DFT results

transition-state theory on r²SCAN+rVV10 gives the reaction O-H* + MoCl5 → O-MoCl4* + HCl at a full inhibitor layer of 1,2,4-triazole (bound by triazole + OH* → C2H2N3* + H2O; 3.4 per nm²) on amorphous SiO₂ film surface with an areal OH density of 4.1/nm² (surface cell area 1.45 nm², p = 10 Pa) (remark: not checked against measurements; one patch of a glass that a learned potential made; the slab has a lower form; with estimated vibrations) a log10 of the net rate per site in s⁻¹ at 250 °C, ignoring competing reactions of -21.1, a log10 of the net rate per site in s⁻¹ at 400 °C, ignoring competing reactions of -16.5 and a log10 of the net rate per site in s⁻¹ at 550 °C, ignoring competing reactions of -13.5.
HISS predicts that an O-site vacancy adjacent to an In-site vacancy (VO–VIn) in monoclinic ZnGaInO₄ in P2/m (ordered-cation model, In site coordinated by 6 O at 2.19 Å on average and O site by 3 In and 1 Zn at 2.12 Å on average, total magnetization 1 μB (q = +2) and 2 μB (q = +1), q = +1 in a metastable geometry) (remark: one charge is never the lowest (negative U); this method missed its lab check) has a (+2/+1) double donor level above the valence band of 3.73 eV and a (+2/+1) double donor level below the conduction band of 0.31 eV.